With HSE, we obtain for the (100) surface of InGaAl3P5 [Imm2] (3.9 Å film) a calculated band-gap energy of 2.60 eV. With evGW@r2SCAN, we obtain for the lithium aluminum gallium oxide Li₃AlGa₂O₆ [#8] a calculated band-gap energy of 4.33 eV. Calculations on the potassium rubidium gold bromide K₅RbAu₂Br₄ [#5] with HSE yield a calculated band-gap energy of 3.79 eV. Calculations on the (101) surface of Hf₂Ni intermetallic [#140] (10.0 Å thick film) with DFT-LDA yield a calculated band-gap energy of 0.00 eV. As measured, bulk Hf2Ni (C16, I4/mcm) has a band gap of 0 eV (a metal, no gap). With PBEsol+D3(BJ), we obtain for the calcium bismuth sulfide CaBi₂S₄ [#166] a calculated band-gap energy of 1.25 eV. With LDA (VWN), we obtain for the (101̄1) surface of HfZr₂ intermetallic [#191] (10.0 Å thick film) a calculated band-gap energy of 0.00 eV. When bulk HfZr2 (phase not stated) is measured, the band gap is 0 eV (a metal, no gap). Calculations on AlGa3Te3S [Cm] with HSE06+D3 yield a calculated band-gap energy of 1.48 eV. Calculations on the (100) surface of Ca₂MgAsSb [#36] (6.6 Å thick film) with HSE yield a calculated band-gap energy of 0.78 eV.